r2SCAN-D4/SMD//B3LYP-D4 with no outer waters predicts that the aqueous half-reaction [MoF3(OH)(H2O)2] + H⁺ + e⁻ ⇌ [MoF3(H2O)3] (remark: the same calculation in ωB97M-V/SMD missed its lab check; the method's mean absolute error on like measurements is 0.26 V) has an E⁰ vs. standard hydrogen electrode of -0.44 V.
PBE0-D3(BJ)/SMD//B3LYP-D4 with no outer waters and a literature proton hydration energy gives the aqueous half-reaction [Co(OH)(H2O)5]²⁺ + e⁻ ⇌ [Co(OH)(H2O)5]⁺ (remark: the same calculation in ωB97M-V/SMD missed its lab check; the method's mean absolute error on like measurements is 0.38 V) an E⁰ vs. standard hydrogen electrode of 1.99 V.
ωB97M-V/SMD//B3LYP-D4 with 12 explicit outer waters gives the aqueous half-reaction [MoO2Cl2(OH)(H2O)]⁻ + H⁺ + e⁻ ⇌ [MoOCl2(OH)2(H2O)]⁻ (remark: the method's mean absolute error on like measurements is 0.19 V) an E⁰ vs. standard hydrogen electrode of 0.54 V.
ωB97M-V/C-PCM//B3LYP-D4 with no outer waters and a literature proton hydration energy predicts that the aqueous half-reaction [Sn(C6H4O2)(OH)2(H2O)2] + 2 e⁻ ⇌ [Sn(C6H4O2)(OH)2]²⁻ + 2 H2O (ligand, in any protonation state: catecholate) (remark: the same calculation in ωB97M-V/SMD missed its lab check) has an E⁰ vs. standard hydrogen electrode of -0.48 V.
PBE0-D3(BJ)/SMD//B3LYP-D4 with 12 explicit outer waters predicts that the aqueous half-reaction [MoOCl2(OH)(H2O)2] + e⁻ ⇌ [MoCl2(OH)3(H2O)]⁻ (remark: the method's mean absolute error on like measurements is 0.19 V) has an E⁰ vs. standard hydrogen electrode of -0.24 V.
PBE0-D3(BJ)/SMD//B3LYP-D4 with 12 explicit outer waters gives the aqueous half-reaction [CeO(H2O)6]²⁺ + e⁻ ⇌ [Ce(OH)2(H2O)5]⁺ (remark: the method's mean absolute error on like measurements is 0.19 V) an E⁰ vs. standard hydrogen electrode of 1.20 V.
PBE0-D3(BJ)/SMD//B3LYP-D4 with 12 explicit outer waters predicts that the aqueous half-reaction [MoOF2(OH)(H2O)2] + H⁺ + e⁻ ⇌ [MoF2(OH)2(H2O)2] (remark: the method's mean absolute error on like measurements is 0.19 V) has an E⁰ vs. standard hydrogen electrode of -0.29 V.
PBE0-D3(BJ)/SMD//B3LYP-D4 with 12 explicit outer waters gives the 1e⁻ reduction of aqueous [Mn(HO2)2(H2O)4]⁺ (ligand, in any protonation state: peroxide) (remark: the method's mean absolute error on like measurements is 0.19 V) an E⁰ vs. standard hydrogen electrode of 0.44 V.
ωB97M-V/SMD//B3LYP-D4 with no outer waters gives the aqueous half-reaction [MoF5(OH)]⁻ + H⁺ + e⁻ ⇌ [MoF5(H2O)]⁻ (remark: this method missed its lab check; the method's mean absolute error on like measurements is 0.49 V) an E⁰ vs. standard hydrogen electrode of 0.62 V.
ωB97M-V/SMD//B3LYP-D4 with 12 explicit outer waters gives the 1e⁻ reduction of aqueous [Fe(CN)2(H2O)4]⁺ (ligand, in any protonation state: cyanide) (remark: the method's mean absolute error on like measurements is 0.19 V) an E⁰ vs. standard hydrogen electrode of 1.05 V.
r2SCAN-D4/SMD//B3LYP-D4 with no outer waters and a literature proton hydration energy gives the aqueous half-reaction [Ru(C2H7NO)(H2O)4]³⁺ + e⁻ ⇌ [Ru(C2H7NO)(H2O)4]²⁺ (ligand, in any protonation state: ethanolamine) (remark: the same calculation in ωB97M-V/SMD missed its lab check; the method's mean absolute error on like measurements is 0.26 V) an E⁰ vs. standard hydrogen electrode of 0.31 V.
ωB97M-V/SMD//B3LYP-D4 with no outer waters and a literature proton hydration energy gives the aqueous half-reaction [MnCl4(H2O)2]⁻ + e⁻ ⇌ [MnCl4]²⁻ + 2 H2O (remark: this method missed its lab check; the method's mean absolute error on like measurements is 0.49 V) an E⁰ vs. standard hydrogen electrode of 1.59 V.
PBE0-D3(BJ)/SMD//B3LYP-D4 with 12 explicit outer waters gives the aqueous half-reaction [Ni(H2O)6]³⁺ + e⁻ ⇌ [Ni(H2O)6]²⁺ (remark: the method's mean absolute error on like measurements is 0.19 V) an E⁰ vs. standard hydrogen electrode of 2.73 V.
ωB97M-V/C-PCM//B3LYP-D4 with no outer waters and a literature proton hydration energy predicts that the 1e⁻ reduction of aqueous [Ru(C2O4)(H2O)4]⁺ (ligand, in any protonation state: oxalate) (remark: the same calculation in ωB97M-V/SMD missed its lab check) has an E⁰ vs. standard hydrogen electrode of 0.70 V.
LC-ωPBE-D3(BJ)/SMD//B3LYP-D4 with no outer waters and a literature proton hydration energy gives the aqueous half-reaction [SnCl4(H2O)2] + 2 e⁻ ⇌ [SnCl4]²⁻ + 2 H2O (remark: the same calculation in ωB97M-V/SMD missed its lab check; the method's mean absolute error on like measurements is 0.44 V) an E⁰ vs. standard hydrogen electrode of -0.02 V.
ωB97M-V/SMD//B3LYP-D4 with no outer waters and a literature proton hydration energy gives the aqueous half-reaction [CrF(H2O)5]²⁺ + e⁻ ⇌ [CrF(H2O)5]⁺ (remark: this method missed its lab check; the method's mean absolute error on like measurements is 0.49 V) an E⁰ vs. standard hydrogen electrode of 0.03 V.
r2SCAN-D4/SMD//B3LYP-D4 with 12 explicit outer waters gives the 1e⁻ reduction of aqueous [Ru(C3H2O4)(H2O)4]⁺ (ligand, in any protonation state: malonate) (remark: the method's mean absolute error on like measurements is 0.30 V) an E⁰ vs. standard hydrogen electrode of -0.47 V.
r2SCAN-D4/SMD//B3LYP-D4 with no outer waters predicts that the aqueous half-reaction [VOF3(H2O)2] + H⁺ + e⁻ ⇌ [VF3(OH)(H2O)2] (remark: the same calculation in ωB97M-V/SMD missed its lab check; the method's mean absolute error on like measurements is 0.26 V) has an E⁰ vs. standard hydrogen electrode of 0.29 V.
r2SCAN-D4/SMD//B3LYP-D4 with 12 explicit outer waters predicts that the aqueous half-reaction [MoO2Cl(OH)(H2O)2] + H⁺ + e⁻ ⇌ [MoOCl(OH)2(H2O)2] (remark: the method's mean absolute error on like measurements is 0.30 V) has an E⁰ vs. standard hydrogen electrode of -0.13 V.
PBE0-D3(BJ)/SMD//B3LYP-D4 with no outer waters gives the aqueous half-reaction [WO2Cl2(H2O)2] + H⁺ + e⁻ ⇌ [WOCl2(OH)(H2O)2] (remark: the same calculation in ωB97M-V/SMD missed its lab check; the method's mean absolute error on like measurements is 0.38 V) an E⁰ vs. standard hydrogen electrode of -0.06 V.
r2SCAN-D4/SMD//B3LYP-D4 with no outer waters and a literature proton hydration energy gives the aqueous half-reaction [Cu(C5H7NO4)(H2O)3] + e⁻ ⇌ [Cu(C5H7NO4)(H2O)]⁻ + 2 H2O (ligand, in any protonation state: L-glutamate) (remark: the same calculation in ωB97M-V/SMD missed its lab check; the method's mean absolute error on like measurements is 0.26 V) an E⁰ vs. standard hydrogen electrode of -0.30 V.
PBE0-D3(BJ)/SMD//B3LYP-D4 with no outer waters predicts that the aqueous half-reaction [Pt(OH)2(H2O)4]²⁺ + 2 H⁺ + 2 e⁻ ⇌ [Pt(H2O)4]²⁺ + 2 H2O (remark: the same calculation in ωB97M-V/SMD missed its lab check; the method's mean absolute error on like measurements is 0.38 V) has an E⁰ vs. standard hydrogen electrode of 1.19 V.
r2SCAN-D4/SMD//B3LYP-D4 with 12 explicit outer waters gives the aqueous half-reaction [Cr(H2O)6]³⁺ + e⁻ ⇌ [Cr(H2O)6]²⁺ (remark: the method's mean absolute error on like measurements is 0.30 V) an E⁰ vs. standard hydrogen electrode of -0.90 V.
ωB97M-V/SMD//B3LYP-D4 with 12 explicit outer waters gives the aqueous half-reaction [MnO4]⁻ + e⁻ ⇌ [MnO4]²⁻ (remark: the method's mean absolute error on like measurements is 0.19 V) an E⁰ vs. standard hydrogen electrode of 1.31 V.